Computed values

| Crystal | System | Functional | Result |
|---|---|---|---|
| [Cu(C$_2$HO$_4$)(H$_2$O)$_5$]⁺ dissolved in water | octahedral, doublet, ligand bound by 1 carboxyl O, protonated at carboxyl O; ligand, in any protonation state: oxalate | B3LYP-D4/C-PCM with 12 explicit outer waters | mean bond length from Cu to the ligand's carboxyl O 1.993 Å; mean bond length from Cu to water 2.179 Å; number of hydrogen bonds donated to the outer waters 9; number of hydrogen bonds accepted from the outer waters 6 |
| aqueous-phase [Cu(C$_6$H$_{12}$NO$_4$)(H$_2$O)] | roughly tetrahedral, singlet, ligand bound by 1 alcohol OH, 1 amine N and 1 carboxyl O, protonated at alcohol O and coordinated alcohol O; ligand, in any protonation state: bicinate | B3LYP-D4/C-PCM with 12 explicit outer waters | mean bond length from Cu to the ligand's carboxyl O 2.101 Å; mean bond length from Cu to the ligand's amine N 2.194 Å; mean bond length from Cu to the ligand's alcohol OH 2.242 Å; mean bond length from Cu to water 2.022 Å; number of hydrogen bonds donated to the outer waters 3; number of hydrogen bonds accepted from the outer waters 7 |